An O atom (neighbours Ga at 1.84 Å (which has 4 O), Ga at 1.90 Å (4 O), In at 2.11 Å (5 O); 2.45 Å from the defect) at an O vacancy (charge +2; the missing O was bonded to 2 In and 2 Ga; nearest metals Ga at 2.3 Å, In at 2.4 Å, Ga at 2.4 Å, In at 2.4 Å and Ga at 3.3 Å) in amorphous indium-gallium oxide (1:2 In:Ga) (spectral broadening 1 eV, measured ZnO peak used as the energy calibration standard) was studied in r²SCAN with a full core hole (remark: not checked against measurements; a learned potential made the glass), where its peak cross-section of the O K-edge absorption (1st of 4 peaks) equals 0.84 Mb, its peak cross-section of the O K-edge absorption (2nd of 4 peaks) equals 0.82 Mb, its peak cross-section of the O K-edge absorption (3rd of 4 peaks) equals 0.91 Mb and its peak cross-section of the O K-edge absorption (4th of 4 peaks) equals 0.27 Mb.
Within r²SCAN with a full core hole, an O atom (neighbours In at 2.02 Å (which has 5 O), In at 2.04 Å (5 O), In at 2.14 Å (6 O)) in amorphous indium-gallium oxide (2:1 In:Ga) (sample 6, generated by quenching, no defect introduced, smeared by 1 eV, energy axis anchored to the peak position measured for ZnO) (remark: not checked against measurements; a learned potential made the glass) is found to have a peak cross-section of the O K-edge absorption (1st of 4 peaks) of 0.86 Mb, a peak cross-section of the O K-edge absorption (2nd of 4 peaks) of 0.78 Mb, a peak cross-section of the O K-edge absorption (3rd of 4 peaks) of 0.85 Mb and a peak cross-section of the O K-edge absorption (4th of 4 peaks) of 0.34 Mb.
An O atom (of a hydroxyl; neighbours Ga at 1.93 Å (which has 4 O), In at 2.36 Å (6 O), Zn at 2.44 Å (5 O); H at 0.967 Å; 0.97 Å from the defect) at interstitial H (charge +1; as a hydroxyl; nearest metals Ga at 2.5 Å, Zn at 2.7 Å, In at 2.9 Å, Ga at 3.0 Å and In at 3.0 Å) in underdense amorphous InGaZnO₄ of density 5.24 g/cm³ (spectral broadening 1 eV, measured ZnO peak used as the energy calibration standard) was studied in r²SCAN with half a core hole (remark: not checked against measurements; a learned potential made the glass), where its peak cross-section of the O K-edge absorption (1st of 3 peaks) equals 1.00 Mb, its peak cross-section of the O K-edge absorption (2nd of 3 peaks) equals 1.30 Mb and its peak cross-section of the O K-edge absorption (3rd of 3 peaks) equals 0.93 Mb.
Within r²SCAN with a full core hole, an O atom (of a hydroxyl; neighbours Ga at 1.86 Å (which has 4 O), Zn at 2.00 Å (4 O); H at 0.975 Å; 0.97 Å from the defect) at interstitial H (charge +1; as a hydroxyl; nearest metals Ga at 2.4 Å, Zn at 2.4 Å, Ga at 2.9 Å, Zn at 3.0 Å and In at 3.3 Å) in a-InGaZnO (In:Ga:Zn = 2:1:2) (spectral broadening 1 eV, measured ZnO peak used as the energy calibration standard) (remark: not checked against measurements; a learned potential made the glass) is found to have a peak cross-section of the O K-edge absorption (1st of 3 peaks) of 1.80 Mb, a peak cross-section of the O K-edge absorption (2nd of 3 peaks) of 0.58 Mb and a peak cross-section of the O K-edge absorption (3rd of 3 peaks) of 0.49 Mb.